We ran r2SCAN+U on CaNiP4O12 in C2/c, #15 and found that its average volume per atom is 12.7 Å^3/atom. We ran r2SCAN on Sc3CoBi in P2_1/m, #11 and found that its DOS at the Fermi level is 0.64 per eV per atom. When Y4Al2O in I4/mmm, #139 is calculated with r2SCAN, the K0 is 71 GPa. We ran r2SCAN shifted to the HSE06 gap on K2RuBr2F4 in C2/m, #12 and found that its static refractive index n(0) is 1.75, its electronic dielectric constant is 3.05, its RI at 589 nm is 2.01, its birefringence Δn at long wavelengths is 0.340, its Δn(589 nm) is 0.904 and its direct absorption edge (α = 1 μm⁻¹) is 1.99 eV. When In2SiClF5 in I4mm is calculated with r2SCAN, the calculated smallest direct gap is 3.56 eV. When PdS2O5 in Cmcm, #63 is calculated with r2SCAN with spin–orbit coupling, the magnitude of the valence-band spin splitting is 0.00 meV, the spin-splitting parameter α of the valence band is 0.00 eV Å, the spin-splitting energy ΔE (CB) is 0.00 meV and the conduction-band spin-splitting constant α is 0.00 eV Å. When Y6Mg23Au in Fm-3m, #225 is calculated with r2SCAN, the average Bader volume of Y is 21.3 Å^3, the average Bader volume of Mg is 24.7 Å^3 and the average Bader volume of Au is 39.9 Å^3. We ran r2SCAN on YMg3Au2 in Pmc21 and found that its mean Bader charge on yttrium atoms is 1.68 e, its mean Bader charge on magnesium atoms is 1.47 e and its mean Bader charge on gold atoms is -3.04 e. We ran r2SCAN on Y5SnGe2 in I4/mcm and found that its tin site moment is -0.06 μB. When Rb2NiAuBr6 in I4/mmm, #139 is calculated with r2SCAN+U+rVV10, the 4p-projected electron count per Rb site in the occupied bands is 6.0, the band center ε_4p − E_VBM of occupied Rb states is -10.08 eV, the 3d-projected electron count per Ni site in the occupied bands is 8.4, the band center ε_3d − E_VBM of occupied Ni states is -3.91 eV, the 5d-projected electron count per Au site in the occupied bands is 9.5 and the band center ε_5d − E_VBM of occupied Au states is -3.52 eV. When HoPS in Pnma, #62 is calculated with r2SCAN, the K0 is 90 GPa. We ran r2SCAN+rVV10 shifted to the HSE06 gap on C22H22CoN8O6S2 in P-1, #2 and found that its static refractive index n(0) is 1.68, its electronic dielectric constant is 2.84, its RI at 589 nm is 1.71, its birefringence Δn at long wavelengths is 0.107, its Δn(589 nm) is 0.121 and its Abbe number is 35. We ran r2SCAN+U on Cs5CaNi4F15 in P6_3/mmc, #194 and found that its average Bader volume of Cs is 32.3 Å^3, its average Bader volume of Ca is 11.6 Å^3, its average Bader volume of Ni is 8.8 Å^3 and its average Bader volume of F is 14.4 Å^3. We ran r2SCAN on Y4MgRh3O12 in P-1, #2 and found that its Y-4d N(EF) per eV per Y atom is 0.040, its Rh-4d N(EF) per eV per Rh atom is 1.35 and its O-2p N(EF) per eV per O atom is 0.22. When MgZrCu3 in Cmcm, #63 is calculated with r2SCAN, the Drude plasma frequency is 4.28 eV, the Fermi velocity vF (rms) is 4.46 ×10⁵ m/s, the ρλ is 13.0 ×10⁻¹⁶ Ω m², the ωp,min is 3.69 eV, the ħω_p (max) is 5.09 eV and the ρλ product along the best axis is 9.47 ×10⁻¹⁶ Ω m². We ran r2SCAN+rVV10 on KBiIn2Cl6 in R3, #146 and found that its average volume per atom is 31.1 Å^3/atom. We ran r2SCAN on SrRh6Ga12 in R-3m, #166 and found that its mean Bader charge on strontium atoms is 1.44 e, its mean Bader charge on rhodium atoms is -0.91 e and its mean Bader charge on gallium atoms is 0.34 e. We ran r2SCAN on Ba2Mg3In4Al in P-4m2 and found that its reflectance dip wavelength is 690 nm and its reflectivity at the bottom of the spectral dip is 49 %. We ran r2SCAN on MgPd4 in I4/m, #87 and found that its real part of the dielectric function at 633 nm is -9.2 and its ε2 at 633 nm is 21. We ran r2SCAN on FeNi5Sb in P4/mmm, #123 and found that its maximum integrated spin magnetization within an atomic sphere is 3.21 μB. We ran r2SCAN on CaAg2Ga3 in P6/mmm, #191 and found that its 4d-projected electron count per Ag site in the occupied bands is 9.7, its occupied Ag 4d band center relative to the Fermi level is -5.68 eV, its 4s-projected electron count per Ga site in the occupied bands is 1.2, its occupied Ga 4s band center relative to the Fermi level is -6.73 eV, its 4p-projected electron count per Ga site in the occupied bands is 2.6 and its occupied Ga 4p band center relative to the Fermi level is -3.41 eV. When Ti4Ta2Ge5 in Ibam, #72 is calculated with r2SCAN, the mean Bader charge on titanium atoms is 1.25 e, the mean Bader charge on tantalum atoms is 0.70 e and the mean Bader charge on germanium atoms is -1.28 e. We ran r2SCAN+rVV10 on KIn3Cl4 in P2/c, #13 and found that its formation enthalpy is -1.29 eV/atom. We ran r2SCAN on KTiS2 in R3m, #160 and found that its total magnetic moment per atom is 0.25 μB/atom.